DFT results

Hf4ZrTi3S16 [P-3m1]; rev-vdW-DF2 (remark: doubtful: it includes the strain energy of another functional's geometry); formation energy -1.69 eV/atom